DFT results

1. Al–P bond cleavage in Al(OH)2(H2O)-PH2 (a cluster model of AlP) by HCl in aqueous solution, via initial addition of the incoming ligand to the metal, 1 M etchant as a preformed complex, 3 added explicit waters: ωB97M-V/C-PCM//B3LYP-D4 (remark: this method missed its lab check; the metal has fewer neighbors than in many solids, so may react far more easily than its film; the metal may hold too few waters; ωB97M-V's barriers on metals are below measured ones) activation free energy at 25 °C (largest rise from the reactants or any earlier minimum) 43.9 kJ mol⁻¹, log10 of the Eyring rate constant per bond (s⁻¹) at 25 °C and 1 M preassociated etchant 5.1
2. ZnF2(110) with an extra ZnF2 formula unit, ligand transfer F* + Hhfac → hfac* + HF, which hands hfac to the added Zn atom (originally bonded to 5 F), periodic surface cell, 1.65 nm² in area: RPBE//r²SCAN+rVV10 (remark: not checked against measurements) energy of the most stable bound configuration located relative to reactants at infinite separation -0.53 eV, reaction energy from the most strongly bound state found to the separated products 0.53 eV
3. transition state of the gas-phase ligand exchange Rh(acac)(cod) + SiCl4 → Rh(cod)Cl + SiCl3OC(CH3)(CHC(CH3)(O)), singlet path, step 2 of 2; acac: acetylacetonate, cod: 1,5-cyclooctadiene: ωB97X-D3(BJ) Si-O internuclear distance for the bond formed in going from reactants to products 1.65 Å, bond order (Mayer) of the Si–O bond formed on going from reactants to products 1.07
4. a-GeO2, reaction Ge-O + NH3 → Ge-NH2 + H-O of one molecule with one Ge-O bond, lowest obtained in a survey of bonds of the same type: r²SCAN+rVV10 (remark: barely checked against measurements; a learned potential made the glass; probably about 0.2 eV too low, to judge by coupled cluster on molecules; not counting bonds whose product is barely a minimum) transition-state energy relative to the gas-phase molecule and pristine glass -0.15 eV
5. one Ga atom replacing one Sc atom 4.8 Å under the Sc-terminated (010) face of ScSi, cell axes ordered c < a < b: RPBE on rescaled rev-vdW-DF2 geometries (remark: the same calculation in rev-vdW-DF2 missed its lab check on pure metals; run without spin, though it may be magnetic) ΔE for host + GaH3(g) → host with Ga in place of one Sc + 3/2 H2(g) + Sc(s) 1.57 eV
6. NTa2 [No. 164], isolated [10-10] nanowire with a diameter of 0.44 nm, made, 6 atoms per unit cell, composition Ta4N2: PBEsol on rescaled r²SCAN geometries (remark: functionals differ widely on its moments) electronic density of states at the Fermi energy, N(E_F) 1.02 states/(eV atom)
7. (Li, Hf)-codoped w-GaN with Li on 4.17% and Hf on 8.33% of cation sites, fully relaxed, one Ga42Hf4Li2N48 SQS, lowest unconstrained polarization switching pathway found for 48 f.u.: HSE06 on r²SCAN+rVV10 geometries (remark: not checked against measurements) ferroelectric switching barrier 86.4 meV per formula unit
8. m-HfO2, Ni interstitial (Ni_i), spin state with total moment 1 μB for defect charge -1 and 0 μB for defect charge -2: HISS (remark: one charge is never the lowest (negative U)) mass-weighted structural difference ΔQ = (Σ m_i ΔR_i²)^½ between charge states -1 and -2 6.98 amu^½ Å, largest single-atom relaxation between charge states -1 and -2 0.78 Å
9. Si(100)-(2×1), with one F on each dimer atom, etch step F(g) → F (on the site's own Si), with the surface's Si-Si parted (the first reaction of F• near the Si-Si dimer bond of (*Si)2(*SiF)SiF; biaxially strained by -2%), 1.14 nm² cell: HSE06-D3(BJ)//r²SCAN+rVV10 (remark: not checked against measurements) E(product) − E(separated reactants) -3.44 eV
10. Cl at the Σ5 (001) twist grain boundary in fcc Ir, 1.35 solute atoms per nm²: DFT (r2SCAN) (remark: this method missed its lab check) min. E_seg, E(most stable segregation site) − E(most stable site in bulk Ir) -2.05 eV
11. α-quartz O2Si [No. 154], H-N pair (H_i–N_O), spin state with total moment 1 μB for defect charge +1 and 0 μB for defect charge 0: DFT (r2SCAN) (remark: this method missed its lab check) (+/0) thermodynamic transition level above the valence band edge 0.47 eV, (+/0) thermodynamic transition level below the conduction band edge 6.14 eV
12. a-In-Sn-O (In:Sn = 9:1) containing an H_i defect, E_F at CBM, ½H2 as reference state, 153-atom structure no. 2: hybrid DFT (HSE06) (remark: a learned potential made the glass; the activation energy is too high, to judge by measurements on In-Ga-Zn oxides) formation plus migration energy for long-range diffusion, from the lowest-energy site, charge state +1 -0.56 eV
13. an extra Ni atom in organosilicate glass (SiCOH) with CH2 as a quarter of its bridges, charge +1, mean over cells: HSE06 on r²SCAN geometries (remark: not checked against measurements; the glass is a bond-switching model; an electronic state is unsure) migration energy barrier to a distance of 10 Å, referenced to the lowest site 0.86 eV
14. a-HfSiO4, reaction Si-O + CH3OH → Si-OCH3 + H-O of one molecule with one Si-O bond, for one 1.6 Å Si–O bond chosen for a low-energy transition state, attacked Si bonded to 4 O, leaving O bonded to 1 Si and 1 Hf with a bond angle of 151°: r²SCAN+rVV10 (remark: a learned potential made the glass; other bonds change too) zero-point vibrational energy correction for the pre-reactive complex with respect to the separated molecule and glass 0.10 eV
15. ordered Mg0.75Cd0.25Te [No. 215], Co on the Cd site (Co_Cd), chemically ordered alloy, growth conditions giving the lowest formation energy, Δμ(Co) = 0 eV, Δμ(Cd) = -0.72 eV with respect to elemental Co and Cd: r²SCAN+rVV10 with HSE06 band edges (remark: not checked against measurements) defect formation energy at the valence band maximum (q = +1) 0.60 eV, defect formation energy at the valence band maximum (q = 0) 0.63 eV, defect formation energy at the valence band maximum (q = -1) 2.81 eV, energy of defect formation with the Fermi level at the gap centre 0.63 eV
16. Ni3Si [No. 221], Au interstitial migration: DFT (r2SCAN) Bader charge on Au at the saddle point -1.18 e, magnetic moment of Au at the transition state 0.02 Bohr magnetons, V_rel (saddle point) 31.1 Å^3, shortest Au–Ni separation in the transition-state geometry 2.26 Å, shortest Au–Si separation in the transition-state geometry 2.29 Å
17. O₂Si≡Si• centre near the SiO2/Si(111) interface, 1.4 Å into the amorphous SiO2 from interface 1, total charge 0, reaction: Si• + HCl → Si-Cl + H: HISS (remark: one path at one site in one model; the released atom ends up bonded, not free; an end point may not be fully relaxed; more than one step, with one saddle converged; not checked against measurements) apparent activation energy relative to the separated neutral dangling bond and gas-phase HCl 0.88 eV
18. amorphous 3:2:1 indium-gallium-zinc oxide, In atom (bonded to 5 O; 3.61 Å from the defect) at an O vacancy (charge +2; the missing O was bonded to 1 In, 1 Ga and 2 Zn; nearest metals In at 2.2 Å, Zn at 2.3 Å, Ga at 2.5 Å, Zn at 2.6 Å and In at 3.6 Å): DFT (r2SCAN) (remark: not checked against measurements; a learned potential made the glass; includes a lasting rearrangement of the glass; without the cell's charged background, about 0.2 eV higher per unit of positive charge; with the core hole its sign may differ) initial-state contribution to the In 1s binding energy shift from the average over In atoms in the defect-free film -0.06 eV, change in the atom's initial-state In 1s binding energy on introducing the defect 0.05 eV
19. aqueous conversion of [Hf(C2O4)2(OH)2(H2O)]²⁻ (pentagonal bipyramidal, singlet, ligand bound by 4 carboxyl O) to [Hf(C2O4)2(OH)2(H2O)2]²⁻ (dodecahedral, singlet, ligand bound by 4 carboxyl O), balanced by liquid water; ligand, in any protonation state: oxalate: r²SCAN-D4/SMD//B3LYP-D4 with no outer waters (remark: not checked against measurements) standard-state Gibbs free energy change (25 °C) 23.6 kJ mol⁻¹
20. amorphous InGaO_x (In/Ga = 1/5), Ga atom (bonded to 4 O; 2.60 Å from the defect) at interstitial H (charge +1; as a hydroxyl; nearest metals Ga at 2.5 Å, Ga at 2.6 Å, In at 2.8 Å, Ga at 2.8 Å and In at 2.9 Å): DFT (r2SCAN) (remark: such values missed their lab check; a learned potential made the glass) ⁷¹Ga C_Q -28.3 MHz, quadrupole asymmetry parameter η 0.31
21. fluorinated α-Al2O3(0001), with 10.2 F per nm², reaction Al* + 3 F* + 3 CH3COOH(g) → Al vacancy + Al(CH3COO)3(g) + 3 HF(g) at a top Al atom (originally bonded to 3 F and 3 O), in a rebuilt form of the surface, 1.37 nm² cell: ωB97M-V//r²SCAN+rVV10 (remark: r2SCAN+rVV10 missed its lab check on which materials etch; the surface has many rebuilt forms, and lower ones may exist) energy change of the overall reaction per etched atom 4.23 eV
22. a single Ir adatom on Al(111) under 3% of biaxial tension: transition-state theory on RPBE (remark: not checked against measurements; the adatom is metastable, as it's lower once it enters or rearranges the surface; it's partly embedded in the top layer; the prefactor is assumed, and may be tenfold off) jump rate per path along the easiest diffusion direction at 25 °C 2000 s⁻¹, jump rate per path along the easiest diffusion direction at 100 °C 210000 s⁻¹, jump rate per path along the easiest diffusion direction at 250 °C 4.3e+07 s⁻¹, jump rate per path along the easiest diffusion direction at 400 °C 8.8e+08 s⁻¹
23. beta-Ga2O3 [No. 12], Zn-Si pair (Zn_Ga–Si_Ga), charge +1, spin 1/2, on the Ga site with 4 O at a mean 1.84 Å and the Ga site with 4 O at a mean 1.84 Å, about C1 symmetry, nucleus: Ga with 6 O at 1.93 to 2.07 Å, 2.03 Å from the atom with the most spin: PBEsol on HSE06 geometries (remark: the isotropic part lacks core polarization) A_iso(⁶⁹Ga) -42.9 MHz, b(⁶⁹Ga) (axial hf term, A∥ = a + 2b) -0.28 MHz
24. Ni/Ta(100) (single adatom): r²SCAN+rVV10 distance to the closest Ta atom at the energetically most favorable site 2.57 Å, perpendicular height over the clean surface's highest atom, in the most favorable site 1.37 Å, Bader partial charge at the energetically preferred site -0.87 e, absolute value of the Hirshfeld-projected spin moment on the adatom, most stable site 0.00 Bohr magnetons